First-principles data

Crystal & System & Functional & Remark & Calculated band gap (counting any defect levels) [eV] \\
\hline
vacancy-compensated Sr-doped HfO2 in the antipolar Pbca structure, 3.12% Sr on cation sites, 1.56% V_O on O sites & clamped to the polar phase's (001) plane at 0% biaxial strain, in its own lowest orientation, one quasi-random Hf31SrO63 cell & GGA-PBEsol & not checked against measurements & 4.2 \\